Simulation summary

* C$_{3}$Ge$_{3}$PbSi$_{5}$ (Cm, no. 8): rSCAN (remark: doubtful: it includes the strain energy of another functional's geometry) energy of mixing from PbSi5Ge6 and PbSi5C6 in the Cm structure 294.2 meV/atom